Simulation summary

| compound | case | theory | remark | C_Q (e²qQ/h) of ⁷¹Ga [MHz] | η_Q |
|---|---|---|---|---|---|
| low-density amorphous InGaZnO4 (5.53 g/cm³) | Ga atom (bonded to 4 O; 3.75 Å from the defect) at interstitial H (charge +1; as a hydroxyl; nearest metals Ga at 2.4 Å, In at 2.7 Å, Ga at 2.8 Å, Zn at 2.9 Å and Ga at 2.9 Å) | r2SCAN meta-GGA | such values missed their lab check; a learned potential made the glass | -10.8 | 0.69 |